DFT results

Crystal, Symmetry, System, Functional, Remark, Result
Sr4SeS5, Cm, -, DFT-PBEsol, -, K0 45 GPa
rhombohedral InCuSe2, R-3m, same cell size and shape as YCuSe2, optPBE-vdW, -, lowest optical phonon frequency at Γ (imaginary shown as negative) 63.28 cm⁻¹
rhombohedral Ca2CoPt3, R-3m, -, DFT-PBEsol, not the ground state, transverse elastic wave velocity in the polycrystal 2.316 km/s; Debye temperature from elastic constants 297.1 K
tetragonal MgScNO, P4/mmm, under 3 GPa pressure, DFT-PBEsol, -, mean atomic volume 10 Å3/atom
Pt3AuAl8, Pm-3m, -, rev-vdW-DF2, -, mean atomic volume 18 Å3/atom
rhombohedral CaPdZnGe, R3m, -, DFT (LDA), -, enthalpy of formation -0.5 eV atom⁻¹
CaLa7Zn2, Amm2, -, SevenNet-0 (machine-learned potential), -, enthalpy of formation -0.1 eV atom⁻¹
tetragonal Rb2MnBr4, I4/mmm, -, MACE-MPA-0 (machine-learned potential), not the ground state, mean atomic volume 36 Å3/atom